Computed values

Formula & Space group & Case & Functional & Result \\
\hline
NiFe$_4$Ac$_4$Ge$_7$ & Cm, No. 8 & - & r2SCAN & energy of formation -0.5 eV per atom \\
La2MgSnTe6 & P4/nmm & - & r²SCAN+rVV10 & volume 31 Å³ per atom \\
Hf$_2$ScN & C2/m, No. 12 & - & r2SCAN & volume 17 Å³ per atom \\
BaSc2Se4 & P2/m & - & HSE06 & calculated band gap 1.6 eV \\
TiCaN$_2$ & P4/nmm, No. 129 & NSP calculation & r2SCAN & density 3.58 g/cm³; cohesive energy 5.73 eV/atom \\
Sc$_4$Mn$_2$CH & Fd$\bar{3}$m, No. 227 & NSP calculation & r2SCAN & density 4.30 g/cm³; cohesive energy 3.92 eV/atom; states at Fermi level 1.14 per eV per atom \\
Sc$_2$MgTe$_4$ & C2/m, No. 12 & - & r²SCAN+rVV10 & energy of formation -1.3 eV per atom \\
CdMn3S4 & P-43m & - & r2SCAN & largest atomic moment 4.20 μB; magnetisation 0.00 T; lead of parallel spins over the best other order -130 meV per magnetic atom \\
PbMgTb & I4/mmm, No. 139 & - & r2SCAN & energy of formation -0.6 eV per atom \\
calcite-type SrCO3 & R-3c & (10-14) surface & r2SCAN & surface energy 0.4 J/m² \\
LaFe4Al8 & P1 & element: Fe & r2SCAN & range of the isomer shifts of ⁵⁷Fe's sites 0.14 mm/s; quadrupole splitting of ⁵⁷Fe 0.82 mm/s \\
Ni$_2$CuCa$_3$N$_3$ & Cccm, No. 66 & - & PBEsol & net moment 0.0 μB per atom \\
Y$_2$SrSe$_4$ & C2/m, No. 12 & - & the learned potential PET-MAD, at its own relaxed structure and not DFT's & volume in a learned potential, at its own relaxed structure 30.82 Å³ per atom; formation energy in a learned potential, at its own relaxed structures -2.271 eV per atom; energy above rivals in a learned potential, at its own relaxed structures 19 meV per atom \\
CdSrGe & Pnma, No. 62 & - & r²SCAN+rVV10 & density 5.99 g/cm³; energy above competing phases -39 meV/atom; cohesive energy 3.02 eV/atom; states at Fermi level 0.09 per eV per atom \\
ordered Sn$_{0.25}$Si$_{0.75}$ & C2, No. 5 & - & r2SCAN & energy of formation 0.0 eV per atom \\
Mn3WO6 & R-3 & - & r²SCAN+U & shear modulus 49 GPa; Young's modulus 133 GPa \\